Calculated properties

GFN1-xTB (tight binding) run on Al3GaPAs2Sb in Cm finished: bulk modulus = 60 GPa
PET-OMat-S (machine-learned potential) run on Ag2Cu3Al5 in C2/m finished: bulk modulus = 95 GPa
PET-OMat-S (machine-learned potential) run on MoCoSi in F-43m finished: bulk modulus = 177 GPa
PET-OMat-S (machine-learned potential) run on In3Al3AsPSb4 in Cm finished: bulk modulus = 45 GPa
EAM (force field) run on Co4Pt3Pd in Pmmm finished: bulk modulus = 229 GPa
MACE-MPA-0 (machine-learned potential) run on K2TlBi3S6 in C2/m finished: bulk modulus = 37 GPa
PET-OMat-S (machine-learned potential) run on TiTaGe2 in Amm2 (remark: doubtful) finished: bulk modulus = 139 GPa
PBE run on Zn3CdTe2Se2 in Fmm2 finished: bulk modulus = 46 GPa
PET-MAD-S 1.6 (machine-learned potential) run on PdAu2Cu5 in P4/mmm finished: bulk modulus = 139 GPa
PET-OMAD-S+D3(BJ) (machine-learned potential) run on Zn6Te2SSe3 in C2 finished: bulk modulus = 64 GPa
MACE-MPA-0 (machine-learned potential) run on MgCdZnO3 in P3m1 finished: bulk modulus = 103 GPa
PET-OMat-S (machine-learned potential) run on FeCo3Ni4B4 in Amm2 finished: bulk modulus = 254 GPa